the gas-phase abstraction ZrCl4 + SiH3 → ZrCl3 + SiH3Cl by transition-state theory with Eckart tunneling on CCSD(T)//ωB97X-D3(BJ) (remark: not checked against measurements; its basis overbinds saddles with such heavy atoms, so the barrier is probably too low) → log10(k$_{∞}$/cm³ molecule⁻¹ s⁻¹) at 100 °C -16.3, log10(k$_{∞}$/cm³ molecule⁻¹ s⁻¹) at 200 °C -15.5, log10(k$_{∞}$/cm³ molecule⁻¹ s⁻¹) at 300 °C -14.9, log10(k$_{∞}$/cm³ molecule⁻¹ s⁻¹) at 400 °C -14.5
amorphous In-Ga-Zn oxide (In:Ga:Zn = 2:1:2), O atom (bonded to 3 In; to 3 In and 1 Ga without the defect; 3.32 Å from the defect) at an O vacancy holding one H (charge -1; as H on metal; the missing O was bonded to 3 In and 1 Ga; nearest metals Ga at 1.6 Å, In at 2.2 Å, In at 2.4 Å, In at 2.5 Å and Ga at 3.4 Å) by HSE06 on r2SCAN geometries (remark: such values missed their lab check; a learned potential made the glass; it may ionize in a larger cell; metals trap two of the electrons, and in HSE06 such forms are almost never as stable as charge +1; includes a lasting rearrangement of the glass) → ¹⁷O quadrupolar coupling constant C_Q 5.30 MHz
amorphous In-Zn oxide (In:Zn = 1:3), O atom (bonded to 1 In and 3 Zn; 3.62 Å from the defect) at an O vacancy holding two H (charge +2; as one H on metal and a hydroxyl; the missing O was bonded to 1 In and 3 Zn; nearest metals Zn at 1.9 Å, Zn at 1.9 Å, In at 2.4 Å, Zn at 2.5 Å and Zn at 3.0 Å) by HSE06 on r2SCAN geometries (remark: such values missed their lab check; a learned potential made the glass) → ¹⁷O quadrupolar coupling constant C_Q -1.08 MHz
wurtzite GaN [P63mc], interstitial Co, in its lowest form at each charge by HSE06 hybrid DFT (remark: not checked against measurements) → trace of the relaxation volume tensor for q = +2, E$_{F}$ at the VBM 11.5 Å^3, charge-state +2 relaxation volume, Fermi level pinned to the conduction band edge 23.7 Å^3, gradient of formation energy against tensile biaxial strain, (001) plane, charge +2, p-type limit (E$_{F}$ at VBM) -294 meV/%, strain derivative of the defect formation energy under uniaxial tension along [100], charge state +2, Fermi level at the VBM -100 meV/%
the gas-phase dissociative ionization e⁻ + AlCl2(NSi2H6) → AlCl2⁺ + NSi2H6 + 2 e⁻ by CCSD(T)//ωB97X-D3(BJ) (remark: not checked against measurements) → E$_{th}$ (thermochemical, 0 K) 12.71 eV
pair of neutral Ga and Sb atoms in vacuum, lowest electronic state found, relative to the separated-atom limit by scalar-relativistic MP2 (remark: not checked against measurements) → interatomic potential energy U(r) at r = 2.4 Å -1.343 eV
NH$_{2}$ adlayer on the Rh(111) surface, cell cross-section 1.01 nm^2 by RPBE//rev-vdW-DF2 (remark: at best metastable in rev-vdW-DF2) → average formation energy per adsorbate with respect to NH$_{3}$ and H$_{2}$ gases, 12.9 adsorbates/nm² 0.84 eV
CH3C(C)N(a) → CH3CC(a) + N(a) on the Mo(321) facet by rev-vdW-DF2 (remark: not checked against measurements) → reaction energy with each species adsorbed separately -0.82 eV
GaF$_{3}$(01$\bar{1}$2) carrying one additional GaF$_{3}$ formula unit, reaction Ga(hfac)2* + F* → GaF(hfac)2(g) at the added Ga atom (originally bonded to 6 F), 2.01 nm^2 surface supercell by HSE06-D3(BJ)//r2SCAN+rVV10 (remark: not checked against measurements) → energy to desorb the etch product 2.61 eV
diamond (C), nickel substitutional by G0W0@r2SCAN + r2SCAN relaxation energies (remark: less sure for a partly filled d or f shell; an unsure finite-size correction; the host's gap may be too narrow; not converged with the cell's size; not checked against measurements) → transition level ε(2+/1+) measured from the VBM 0.59 eV
wurtzite BeO doped with 25% Mg on the cation sites, cell and ions relaxed to zero stress, single Be$_{36}$Mg$_{12}$O$_{48}$ SQS cell by HSE06 hybrid DFT (remark: not checked against measurements) → unit-cell dimension a 2.843 Å, cell length c 4.504 Å
the gas-phase reaction Si(iBu)(NMe2)3 → SiH(NMe2)3 + Me2C=CH2 by r2SCAN-D4//PBE0-D3(BJ) (remark: not checked against measurements) → ΔH_298K for the reaction 105.9 kJ/mol
AsGa, sodium at an interstitial site, 1×10²⁰ cm⁻³ of defects in the +1 charge state, neglecting phonon-carrier scattering by r2SCAN + T-matrix and Boltzmann transport (remark: this method missed its lab check on dopants that give free carriers; the defect's scattering is probably a little low) → 300 K lattice thermal conductivity with phonon MFPs boundary-limited to 20 nm 5.67 W m⁻¹ K⁻¹, 300 K lattice thermal conductivity with phonon MFPs boundary-limited to 100 nm 11.9 W m⁻¹ K⁻¹, 300 K lattice thermal conductivity with phonon MFPs boundary-limited to 1000 nm 22.4 W m⁻¹ K⁻¹
α-quartz SiO2 [P3221], Al on Si's site next to a vacancy of O, charge 0, spin 1/2, about C1 symmetry, nucleus: O with 1 Si at 1.59 Å and 1 Al at 1.67 Å, 3.9 Å from the atom with the most spin by r2SCAN on HSE06 geometries (remark: this charge is never the stable one) → ¹⁷O C$_{Q}$ -3.77 MHz, net spin within the atom's Voronoi cell 0.025 electrons
α-quartz GeO$_{2}$ [P3$_{1}$21, #152], hydrogen at an interstitial site, charge 0, spin 1/2, about C1 symmetry, nucleus: O with 2 Ge at 1.73 to 1.78 Å, 1.78 Å from the atom with the most spin by PBEsol on HSE06 geometries (remark: this charge is never the stable one) → ¹⁷O A$_{iso}$ -55.4 MHz, anisotropic part b of the ¹⁷O hyperfine interaction (A∥ = a$_{iso}$ + 2b) -6.36 MHz, ¹⁷O C$_{Q}$ -7.28 MHz, net spin within the atom's Voronoi cell 0.043 electrons
tetragonal MoSi$_{2}$ [I4/mmm, #139], substitutional O (O_Si) in the off-centre configuration by LAK + defect scattering theory (remark: not checked against measurements; only the initial slope, as a whole at.% may add far less; may not be converged with the cell's size) → average residual resistivity per at.% over crystal directions, dilute limit 160 μΩ cm per at.%
pair of neutral Si and Y atoms in vacuum, lowest electronic state found, relative to the separated-atom limit by scalar-relativistic Hartree-Fock (remark: not checked against measurements) → interatomic potential energy U(r) at r = 0.2 Å 10189.0 eV, interatomic potential energy U(r) at r = 0.25 Å 6273.7 eV, interatomic potential energy U(r) at r = 0.3 Å 4087.3 eV, interatomic potential energy U(r) at r = 0.35 Å 2811.4 eV, interatomic potential energy U(r) at r = 0.4 Å 2026.4 eV, interatomic potential energy U(r) at r = 0.45 Å 1501.4 eV
Cl-adsorbed Cu(110) (θ = 5.6 Cl/nm², initially adsorbate-free surface), 0.72 nm^2 surface supercell by r2SCAN+rVV10 → mean Bader charge of added Cl bonded to 2 Cu -0.51 e, mean Cl-Cu bond distance for added Cl coordinated to 2 Cu 2.216 Å
TiN (100), bare, (2,4-dimethylpentadienyl)(ethylcyclopentadienyl)ruthenium adsorbed on a full inhibitor layer of aniline (bound by aniline → C6H6N* + ½ H2; 4.5 per nm²), 10 Pa gas pressure, 1.78 nm² cell by transition-state theory on r2SCAN+rVV10 (remark: not checked against measurements; its electronic state is in doubt; with estimated vibrations) → log10(equilibrium coverage) of the molecularly adsorbed species at 250 °C, as a fraction of sites and with reactions neglected -10.6
the reaction CH2NC(CH3)NC* → CHNC(CH3)NC* + H* on Ir(111) by rev-vdW-DF2 (remark: this method missed its lab check) → energy barrier for the surface reaction from the adsorbed initial state 0.48 eV
L12 AlPt$_{3}$, after r2SCAN structural relaxation by r2SCAN + spin-orbit coupling + Boltzmann transport with a constant mean free path (remark: not checked against measurements; the lattice has imaginary phonons at 295 K in one or more functionals) → orbital contribution to the transverse MR ratio (3-axis avg., B·λ = 100 T·nm) 0.62 %, orbital contribution to the transverse MR ratio (3-axis avg., B·λ = 1000 T·nm) 29 %, ordinary (orbital) longitudinal magnetoresistance averaged over three axes at a field–mean-free-path product of 100 T nm 0.40 %, ordinary (orbital) longitudinal magnetoresistance averaged over three axes at a field–mean-free-path product of 1000 T nm 18 %
reduced-density amorphous InGaZnO$_{4}$ (ρ = 5.53 g cm⁻³), Zn atom (bonded to 5 O; 3.94 Å from the defect) at an O vacancy holding one H (charge -1; as H on metal; the missing O was bonded to 2 In and 1 Ga; nearest metals In at 1.4 Å, In at 2.1 Å, Ga at 2.7 Å, Ga at 3.2 Å and Zn at 3.2 Å) by r2SCAN meta-GGA (remark: not checked against measurements; a learned potential made the glass; it may ionize in a larger cell; metals trap two of the electrons, and in HSE06 such forms are almost never as stable as charge +1; without the cell's charged background, about 0.2 eV higher per unit of positive charge; with the core hole its sign may differ) → initial-state Zn 1s core-level shift (CLS) from the mean Zn binding energy in the defect-free film -0.47 eV, initial-state zinc 1s core-electron binding energy minus that of the same atom without the defect 0.07 eV
pair of neutral Zn and As atoms in vacuum, lowest-energy electronic solution found, classical scattering integral over the repulsive part of the pair potential, energy as E$_{CM}$ by scalar-relativistic Hartree-Fock (remark: not checked against measurements) → momentum-transport cross section for collisions at 100 eV 3.69 Å², momentum-transport cross section for collisions at 300 eV 2.33 Å², momentum-transport cross section for collisions at 1000 eV 1.30 Å², momentum-transport cross section for collisions at 3000 eV 0.662 Å²
bare ruthenium(0001), reaction Hf(OtBu)4 → Hf(OtBu)3* + OtBu* (Hf(OtBu)4 = tetrakis(tert-butoxo)hafnium) at a full inhibitor layer of butanal (bound by butanal → C4H7O* + ½ H2; 3.8 per nm²), less one molecule per cell,, simulation cell cross-section 1.57 nm² by r2SCAN+rVV10 (remark: an unconfirmed saddle; the inhibitors move aside, over an unknown barrier) → Bader charge of the reacting Ru atom at the transition state 0.21 e, Bader charge of the reacting Hf atom at the transition state 2.64 e, Bader charge of the reacting O atom at the transition state -1.13 e